First-principles data

Mg<sub>4</sub>SnSiO<sub>8</sub> [F-43m, #216], Ga<sub>Mg</sub>, on 1 of 8 sublattice sites by PBEsol+D3(BJ) (remark: doubtful: it includes the strain energy of another functional's geometry) -> substitution energy E<sub>sub</sub> 3.7 eV
beta-Si<sub>3</sub>N<sub>4</sub>, Ge<sub>N</sub> (site 2 of 2), on 1 of 16 sublattice sites by PBE+D3(BJ) (remark: doubtful: it includes the strain energy of another functional's geometry) -> substitution energy E<sub>sub</sub> 7.6 eV
Ti2IrPtSi4 [Pm], Zr substituting for Ti (site 2 of 2), 1 in 8 by DFT-r2SCAN (remark: doubtful: it includes the strain energy of another functional's geometry) -> substitution energy E<sub>sub</sub> 0.1 eV
AsSb<sub>3</sub>STe<sub>2</sub>Se<sub>3</sub> [Cm, #8], Ti<sub>Sb</sub> (next to 2 S, 2 Se and 1 Te), on 1 of 9 sublattice sites by MACE-MPA-0+D3(BJ) (machine-learned potential) -> substitution energy E<sub>sub</sub> -1.7 eV
AgTlSe [Pnma, #62], Cl<sub>Se</sub>, on 1 of 8 sublattice sites by DFT-PBE -> substitution energy E<sub>sub</sub> -0.1 eV
GaAlP2 [P3m1], Pb substituting for Al (site 2 of 3), 1 in 9 by DFT-PBEsol -> substitution energy E<sub>sub</sub> 2.5 eV
CuAgGa2Se4 [I-4], Pb substituting for Cu, 1 in 4 by DFT-PBEsol -> substitution energy E<sub>sub</sub> 1.3 eV
TaNb<sub>3</sub>C<sub>3</sub> [R3m, #160], Ti<sub>Nb</sub> (site 2 of 3), biaxially strained by +1.5% in the ordered crystal's own (0001) plane, 1 out of 12 by PET-OMAD-S (machine-learned potential) -> substitution energy E<sub>sub</sub> -0.4 eV